First-principles data

AgGaGeO4 in I-4 by PET-OMAD-S (machine-learned potential) → frequency of the lowest Γ-point optical mode (negative values denote imaginary frequencies) 62.09 cm⁻¹, orientation-averaged phonon thermal conductivity at 300 K 1.852 W m⁻¹ K⁻¹, lattice thermal conductivity κ_⊥ (normal to c) at 300 K 1.959 W m⁻¹ K⁻¹, κ_L,c(300 K) 1.638 W m⁻¹ K⁻¹, mean phonon thermal conductivity κ_ph at 300 K, excluding phonon-isotope scattering 1.857 W m⁻¹ K⁻¹
Zn2SiO4 in I-42d, at 9 GPa by DFT-r2SCAN → frequency of the lowest Γ-point optical mode (negative values denote imaginary frequencies) 83.25 cm⁻¹, orientationally averaged electronic relative permittivity ε_r,∞ 3.213, static refractive index n(0) averaged over directions 1.793, Δn (n_e − n_o) -0.020; vs experimental value: Zn2SiO4 (rhombohedral, R-3) at ambient pressure: size of the birefringence 0.02; Zn2SiO4 (willemite) at ambient pressure: refractive index 1.691 (natural mineral)
Ga4Al2P3As3 in No. 115 by PET-OMat-S (machine-learned potential) → frequency of the lowest Γ-point optical mode (negative values denote imaginary frequencies) 57.00 cm⁻¹
AgCuZnGeTe4 in No. 82 by DFT-r2SCAN → frequency of the lowest Γ-point optical mode (negative values denote imaginary frequencies) 41.78 cm⁻¹
L12 ZrRh3 by HSE03 → frequency of the lowest Γ-point optical mode (negative values denote imaginary frequencies) 161.0 cm⁻¹
Sr2BaBN3 in P4/mmm by DFT-PBEsol (remark: doubtful: two programs disagree under PBEsol) → frequency of the lowest Γ-point optical mode (negative values denote imaginary frequencies) 59.62 cm⁻¹
MgPb2Se3 in No. 164 by DFT-HSE06 → frequency of the lowest Γ-point optical mode (negative values denote imaginary frequencies) 46.72 cm⁻¹
In4N2PSb in No. 156 by GAM → frequency of the lowest Γ-point optical mode (negative values denote imaginary frequencies) 29.77 cm⁻¹
InAlN2 in No. 160 by SevenNet-0 (machine-learned potential) → frequency of the lowest Γ-point optical mode (negative values denote imaginary frequencies) 65.88 cm⁻¹
Cd2HgZnS4 in No. 160 by DFT-HSE06 → frequency of the lowest Γ-point optical mode (negative values denote imaginary frequencies) 29.03 cm⁻¹
La3ScO in No. 221 by DFT-PBEsol → frequency of the lowest Γ-point optical mode (negative values denote imaginary frequencies) 84.98 cm⁻¹, electron-phonon coupling strength λ 0.443, mean free path l_e of conduction electrons at 300 K 5.385 nm
Nb4Cr in No. 166 by DFT-PBEsol → frequency of the lowest Γ-point optical mode (negative values denote imaginary frequencies) 167.6 cm⁻¹